monoclinic ZrO2 (No. 14), potassium in an interstitial position (K_i), with the pure elements as reservoirs
functional: HSE06 hybrid DFT
remark: a lower state may be missing; not checked against measurements
formation energy with Fermi level in mid gap: 3.94 eV
most stable charge with Fermi level in mid gap: 1 e
formation energy with Fermi level at valence band top (charge +1): 1.31 eV
formation energy with Fermi level at valence band top (charge 0): 6.17 eV

rhombohedral ZnInGaO4 (No. 160), zirconium on the indium site (ZrIn), with the pure elements as reservoirs
functional: rev-vdW-DF2 with HSE06 band edges
remark: not checked against measurements
formation energy with Fermi level in mid gap: -5.80 eV
most stable charge with Fermi level in mid gap: 1 e

rutile TiO2 (P42/mnm), Ce on Ti's site, with the pure elements as reservoirs
functional: rev-vdW-DF2 with HSE06 band edges
remark: not checked against measurements
formation energy with Fermi level in mid gap: 0.62 eV
most stable charge with Fermi level in mid gap: 0.00 e

γ-InSe, silicon in an interstitial position (Si_i), with the pure elements as reservoirs
functional: r2SCAN+rVV10 with HSE06 band edges
remark: a lower state may be missing; not checked against measurements
formation energy with Fermi level in mid gap: 2.70 eV
most stable charge with Fermi level in mid gap: 2 e

monoclinic ordered Ga0.125Al0.875N (No. 8), silicon on the gallium site (SiGa), an ordered alloy, with the pure elements as reservoirs
functional: HSE06 hybrid DFT
remark: not checked against measurements
formation energy with Fermi level in mid gap: -1.38 eV
most stable charge with Fermi level in mid gap: 1 e
formation energy with Fermi level at valence band top (charge +1): -3.99 eV

hexagonal MoSi2, titanium in an interstitial position (Ti_i), with the pure elements as reservoirs
functional: r2SCAN with HSE06 band edges
remark: an unsure finite-size correction; a lower state may be missing; not checked against measurements
formation energy with Fermi level in mid gap: 7.07 eV
most stable charge with Fermi level in mid gap: 0.00 e

rhombohedral YOF (No. 166), arsenic in an interstitial position (As_i), with the pure elements as reservoirs
functional: rev-vdW-DF2 with HSE06 band edges
remark: a lower state may be missing; not checked against measurements
formation energy with Fermi level in mid gap: 6.36 eV
most stable charge with Fermi level in mid gap: 1 e

Si, substitutional strontium atom (SrSi), with the pure elements as reservoirs
functional: rev-vdW-DF2 with HSE06 band edges
remark: not converged with the cell's size; not checked against measurements
formation energy with Fermi level in mid gap: 2.93 eV
most stable charge with Fermi level in mid gap: 0.00 e

α-Al2O3 (No. 167), sodium in an interstitial position (Na_i), with the pure elements as reservoirs
functional: rev-vdW-DF2 with HSE06 band edges
remark: a lower state may be missing; not checked against measurements
formation energy with Fermi level in mid gap: 3.60 eV
most stable charge with Fermi level in mid gap: 1 e

c-BP, hydrogen on the phosphorus site (HP), with the pure elements as reservoirs
functional: rev-vdW-DF2 with HSE06 band edges
remark: not checked against measurements
formation energy with Fermi level in mid gap: 4.75 eV
most stable charge with Fermi level in mid gap: 0.00 e

B-Nb2O5 (No. 15), carbon on the niobium site (CNb), with the pure elements as reservoirs
functional: HSE06 hybrid DFT
remark: a hybrid suits this metal reservoir poorly; not checked against measurements
formation energy with Fermi level in mid gap: 7.44 eV
most stable charge with Fermi level in mid gap: -1 e
formation energy with Fermi level at valence band top (charge +3): 2.55 eV
formation energy with Fermi level at valence band top (charge -1): 9.53 eV

α-quartz GeO2, titanium on the germanium site (TiGe), with the pure elements as reservoirs
functional: r2SCAN with HSE06 band edges
remark: not checked against measurements
formation energy with Fermi level in mid gap: -4.27 eV
most stable charge with Fermi level in mid gap: 0.00 e

AlSb, silicon in an interstitial position (Si_i), with the pure elements as reservoirs
functional: r2SCAN+rVV10 with HSE06 band edges
remark: a lower state may be missing; not checked against measurements
formation energy with Fermi level in mid gap: 3.33 eV
most stable charge with Fermi level in mid gap: 1 e

2H-MoS2 (P63/mmc), O on S's site, with the pure elements as reservoirs
functional: rev-vdW-DF2 with HSE06 band edges
remark: not checked against measurements
formation energy with Fermi level in mid gap: -1.22 eV
most stable charge with Fermi level in mid gap: 0.00 e

2H-WSe2 (No. 194), iron on the tungsten site (FeW), with the pure elements as reservoirs
functional: r2SCAN+rVV10 with HSE06 band edges
remark: not checked against measurements
formation energy with Fermi level in mid gap: 2.69 eV
most stable charge with Fermi level in mid gap: 0.00 e

monoclinic WO3 (No. 14), tantalum in an interstitial position (Ta_i), with the pure elements as reservoirs
functional: HSE06 hybrid DFT
remark: a lower state may be missing; an unsure finite-size correction; a hybrid suits this metal reservoir poorly; not checked against measurements
formation energy with Fermi level in mid gap: -9.04 eV
most stable charge with Fermi level in mid gap: 5 e
formation energy with Fermi level at valence band top (charge +5): -16.83 eV

3C-SiC (No. 216), tantalum on the silicon site (TaSi), with the pure elements as reservoirs
functional: HSE06 hybrid DFT
remark: a hybrid suits this metal reservoir poorly; not checked against measurements
formation energy with Fermi level in mid gap: 2.08 eV
most stable charge with Fermi level in mid gap: 1 e
formation energy with Fermi level at valence band top (charge +1): 0.96 eV

orthorhombic GeAsSe (No. 52), aluminum in an interstitial position (Al_i), with the pure elements as reservoirs
functional: HSE06 hybrid DFT
remark: a lower state may be missing; not checked against measurements
formation energy with Fermi level in mid gap: 1.47 eV
most stable charge with Fermi level in mid gap: 1 e
formation energy with Fermi level at valence band top (charge +3): -1.94 eV
formation energy with Fermi level at valence band top (charge +1): 0.32 eV
formation energy with Fermi level at valence band top (charge -1): 3.42 eV

alpha-BeO, germanium on the beryllium site (GeBe), with the pure elements as reservoirs
functional: r2SCAN with HSE06 band edges
remark: an unsure finite-size correction; not checked against measurements
formation energy with Fermi level in mid gap: 8.04 eV
most stable charge with Fermi level in mid gap: 2 e

o-HfO2 (No. 29), strontium on the hafnium site (SrHf), with the pure elements as reservoirs
functional: r2SCAN with HSE06 band edges
remark: not checked against measurements
formation energy with Fermi level in mid gap: 3.95 eV
most stable charge with Fermi level in mid gap: -2 e

YAG (Y3Al5O12) (Ia-3d), interstitial Si, with the pure elements as reservoirs
functional: rev-vdW-DF2 with HSE06 band edges
remark: a lower state may be missing; an unsure finite-size correction; not checked against measurements
formation energy with Fermi level in mid gap: 2.96 eV
most stable charge with Fermi level in mid gap: 4 e

ZnSe, boron on the selenium site (BSe), with the pure elements as reservoirs
functional: r2SCAN with HSE06 band edges
remark: not checked against measurements
formation energy with Fermi level in mid gap: 5.77 eV
most stable charge with Fermi level in mid gap: -1 e

tetragonal PbTiO3 (P4mm), interstitial Cu, with the pure elements as reservoirs
functional: HSE06 hybrid DFT
remark: a lower state may be missing; not checked against measurements
formation energy with Fermi level in mid gap: 1.74 eV
most stable charge with Fermi level in mid gap: 2 e
formation energy with Fermi level at valence band top (charge +3): -1.62 eV
formation energy with Fermi level at valence band top (charge +2): -1.40 eV
formation energy with Fermi level at valence band top (charge +1): 0.39 eV

Cu2O (Pn-3m), interstitial Cl, with the pure elements as reservoirs
functional: rev-vdW-DF2 with HSE06 band edges
remark: a lower state may be missing; not checked against measurements
formation energy with Fermi level in mid gap: 0.80 eV
most stable charge with Fermi level in mid gap: 0.00 e